Br3 H3 Pb1 S1 (space group Cm, No. 8) | hybrid DFT (HSE06) | theoretical electronic band gap: 3.5 eV
Cu5 Pd6 Se1 (space group Immm, No. 71) | DFT (r2SCAN) | average Bader charge of Pd: -0.19 e | average Bader charge of Cu: 0.25 e | average Bader charge of Se: -0.11 e
Na$_{2}$Co$_{2}$(C$_{2}$O$_{4}$)$_{3}$·2H$_{2}$O (space group P2$_{1}$/c, No. 14) | r2SCAN+U+rVV10 | theoretical electronic band gap: 3.3 eV
Al1 Hf2 N1 Ti1 (space group P4/mmm, No. 123) | DFT (r2SCAN) | unscreened free-carrier plasma energy ħω_p: 2.37 eV | unscreened plasma energy (minimum over polarisation directions): 2.23 eV | lowest-energy plasmon: 14.42 eV | solar energy absorption of an opaque layer: 47 % | visible transmittance T$_{vis}$ at a film thickness of 10 nm: 22 % | width of the energy range where the principal components of Re ε differ in sign: 0.00 eV
Ce1 Eu1 Li1 Se3 (space group Cmcm, No. 63) | r2SCAN+rVV10 | effective mass of electrons: 1.00 m_0
Cu4 Ga1 Sc1 Ti1 Zn1 (space group P4/mmm, No. 123) | DFT (r2SCAN) | compression modulus: 131 GPa
EuPo (space group Fm-3m) | r2SCAN+rVV10 | elastic constant C$_{11}$: 91.2 GPa | elastic constant C$_{12}$: 4.9 GPa | elastic constant C$_{44}$: 14.7 GPa
RbTaOI4 (space group C2) | r2SCAN+rVV10 | shortest Ta–O bond length: 1.82 Å | shortest Ta–I bond length: 2.77 Å | shortest Rb–I bond length: 3.60 Å